Computed values

Compound  Symmetry  Case  Functional  Remark  Result
GaAlBAs$_{3}$(1 0 0) surface  Imm2, #44  5.6 Å thick film  r²SCAN  -  average nearest-neighbour interatomic distance 2.270 angstrom; film thickness (nucleus to nucleus) 4.500 angstrom; shortest interatomic contact 2.034 angstrom
Ti$_{2}$NbPd$_{8}$  C2/m, #12  -  HSE  doubtful: it includes the strain energy of another functional's geometry  formation energy from the elements -0.7 eV per atom
Ba$_{2}$IrO$_{4}$  I4/mmm, #139  Br-for-O substitution ($\mathrm{Br_{O}}$) (next to 1 Ir), substitution level 1/20  GGA-PBEsol  -  substitution energy 2.2 eV
Ni$_{3}$P  -  (001) thin film, roughly 10 Å in thickness, outermost Ni sites occupied by Co  r²SCAN  -  D(E) averaged from about 0.2 eV below to about 0.2 eV above E$_{F}$ 0.565 states/eV per atom; spin polarization near E$_{F}$ -9.40 %; largest atomic spin magnetic moment 1.512 Bohr magnetons
Ga$_{3}$NPAs  P3m1, #156  neutral interstitial H ($\mathrm{H_{i}}$), 48-atom host supercell  HSE  doubtful  net μ$_{spin}$ per cell 0.000 Bohr magnetons; largest atomic spin magnetic moment 0.000 Bohr magnetons
SrRhBi  P21/m  -  HSEsol  doubtful  calculated electronic band gap 0.2 eV
TiRh$_{3}$  Pm$\bar{3}$m, #221  -  r²SCAN  -  D(E) averaged from about 0.4 eV below to about 0.4 eV above E$_{F}$ 0.836 states/eV per atom
wurtz-stannite Cu$_{2}$CdSnS$_{4}$  -  P-for-S substitution ($\mathrm{P_{S}}$) (site 2 of 3), with 6.25% phosphorus  DFT-LDA  -  calculated energy separation between the highest filled and lowest empty states 0.000 eV